| compound | symmetry | system | functional | remark | ΔE_sub [eV] |
|---|---|---|---|---|---|
| In₃Al₃As₄Sb₂ | P2 | zinc dopant on an indium site (next to 2 As and 2 Sb), 1 in 6 | GGA-PBEsol | - | 0.42 |
| Cd4STe3 | Pmm2 | Al substituting for Cd (next to 4 Te), 1 in 16 | PET-OMat-S+D3(BJ) (machine-learned potential) | - | 0.11 |
| Mo2V2S7Se | P3m1 | Sc substituting for Mo (site 1 of 2), 1 in 6 | MACE-MPA-0 (machine-learned potential) | doubtful: it includes the strain energy of another functional's geometry | -0.35 |
| MnPd₉Au₂ | P4/mmm | zinc dopant on a gold site, 1 in 4 | SevenNet-l3i5 (machine-learned potential) | - | -1.15 |
| LiTlPb₂O₆ | R3 | scandium dopant on a lead site (site 2 of 2), 1 in 8 | GGA-PBEsol | - | -4.92 |
| Ca₃Zn₈In₃ | C2/m | silicon dopant on an indium site (8-fold site), 1 in 6 | optB86b-vdW | doubtful: it includes the strain energy of another functional's geometry | 0.35 |
| wurtz-stannite Cu₂HgSiS₄ | - | manganese dopant on a mercury site, 1 in 4 | r²SCAN+rVV10 | - | -1.75 |
| AuCu₆Sn₅ | Pm | germanium dopant on a tin site (site 4 of 5), 1 in 10 | PET-MAD-S 1.6 (machine-learned potential) | - | 0.17 |
| 1T-TiSe₂ | P3̄m1 | silicon dopant on a selenium site, 1 in 18 | r²SCAN+rVV10 | - | 3.52 |
| Sc₂S₃ | Fddd | tellurium dopant on a sulfur site (site 1 of 2), 1 in 24 | GGA-PBEsol | - | 1.57 |
| GeBi2Te4 | R-3m | Na substituting for Ge, 1 in 4 | PET-OMat-S (machine-learned potential) | doubtful: it includes the strain energy of another functional's geometry | -1.27 |
| HfTaSe₃Te | P3m1 | arsenic dopant on a tellurium site, 1 in 4 | vdW-DF3-opt2 | doubtful: it includes the strain energy of another functional's geometry | 0.30 |
| CeRh2Si2 | I4/mmm | Ag substituting for Rh, 1 in 10 | r²SCAN | doubtful: it includes the strain energy of another functional's geometry | 2.46 |
| Cu₂ZnSiSTe₃ | Cm | arsenic dopant on a tellurium site (site 1 of 2), 1 in 12 | GGA-PBEsol | - | 0.50 |
| ordered InP₀.₂₅As₀.₅Sb₀.₂₅ | I4̄ | silicon dopant on an arsenic site (site 2 of 2), 1 in 8 | PET-OMAD-S (machine-learned potential) | - | 1.22 |
| NaScBi₂O₆ | R3 | tellurium dopant on a bismuth site (site 1 of 2), 1 in 8 | r²SCAN | doubtful | -0.45 |